Calculated properties

rocksalt NbC, using the NbN cell parameters by WC (remark: without LO-TO splitting) → highest phonon wavenumber at q = 0 (without LO–TO splitting) 587 cm⁻¹ [measured: unstrained NbC (Fm-3m): zone-centre TO phonon 17 THz (zone-centre optical mode, TO and LO not distinguished)]
Cr2WMoN4 [P3m1, no. 156], ordered, space group P3m1, 14% unlike pairs by PBEsol → electronic density of states near the Fermi level (within about 0.4 eV) 0.601 states/eV per atom
ZrCl, freestanding sheet, biaxial strain ε_∥ = +1.6% by PBEsol → lowest zone-center optical phonon frequency (negative if imaginary) 86.04 cm⁻¹
Nb3TiO8 [C2/m, no. 12], biaxial ε_∥ = -4.5%, (001) plane by PBE → mean atomic volume 11.2 Å³ per atom
TaNbN2 [P-6m2] by PBEsol → mean atomic volume 10.7 Å³ per atom
NbTi3Si2Ge2 [Pmmm, no. 47] by PET-OMat-S (machine-learned potential) → lowest zone-center optical phonon frequency (negative if imaginary) -44.05 cm⁻¹
Sn2CSe6 [C222, no. 21] by PET-OMAD-S (machine-learned potential) → mean atomic volume 32.9 Å³ per atom
NaAgH2O2 [Pma2, no. 28], biaxial ε_∥ = +1.2%, (010) plane by PBEsol → calculated band gap 1.33 eV
RbLaS2 [R-3m], -1.6% uniaxial strain along [0001] by PBEsol → electron effective mass 0.64 m_0
Ba3Hf3Al2O2 [P-4m2, no. 115] by PBE → electronic density of states near the Fermi level (within about 0.2 eV) 0.531 states/eV per atom
TaNb3As2P2 [Cm], -1.6% uniaxial strain along [010] by HSE06 → calculated band gap 0.00 eV
RhCo2Ni [Pmm2, no. 25], uniaxial [010] strain of -2.4% by PET-OMat-S (machine-learned potential) → strain energy 5.986 meV/atom, longitudinal stress in uniaxial tension (+) or compression (−) -6.782 GPa
CsBiF6 [R-3, no. 148] by GW (G0W0@PBE) → calculated minimum vertical band gap 6.476 eV
Mg3Ag4In [R-3m, no. 166], biaxial ε_∥ = +0.5%, (0001) plane by r²SCAN → cell parameter a 4.717 Å, c 23.00 Å, crystallographic density D_x 6.959 g/cm3, ⟨d_NN⟩ 2.836 Å, shortest In nearest-neighbour distance 2.901 Å, longest In bond length in the first coordination shell 2.917 Å
SnCdZn2O4 [Amm2, no. 38] by PET-OMat-S (machine-learned potential) → mean atomic volume 15.9 Å³ per atom
MoW3Se6Te2, freestanding sheet, in-plane uniaxial ε = -1%, ⊥ shortest lattice translation by Stillinger-Weber (force field) → strain energy 1.110 meV/atom, uniaxial stress (tension positive) -1.100 N/m
Ba2Hg3As2O2 [I4/mmm, no. 139] by HSEsol → calculated band gap 0.00 eV
Ba2ZrTiO6 [P4/mmm, no. 123], +3% biaxial strain in (100), no Poisson relaxation by PBE → electron effective mass 0.67 m_0
cubic LaAlO3 [Pm-3m] by HSE06 → calculated band gap 4.85 eV [measured: LaAlO3 (amorphous): band gap 5.6 eV]
MoRh [R-3m, no. 166], +2% biaxial strain in (0001), no Poisson relaxation by PBEsol → lowest zone-center optical phonon frequency (negative if imaginary) 105.4 cm⁻¹
ordered W0.25Mo0.75S2 [P-6m2, no. 187], uniaxial [11-20] strain of -0.75% by HSE06@PBE (remark: doubtful: the k-points may have missed a band edge, or a crossing of bands) → calculated band gap 1.26 eV
In3Ga2P2As3 [R3m] by SevenNet-0 (machine-learned potential) → mean atomic volume 25.9 Å³ per atom
BaPbSn2S4 [C2/m], +0.5% biaxial strain in the (010) plane by PBEsol0 → calculated band gap 1.92 eV
ordered In2S1.5Te1.5 [Cm, no. 8], biaxial ε_∥ = -3%, (100) plane by PBE+D3(BJ) → mean atomic volume 26.0 Å³ per atom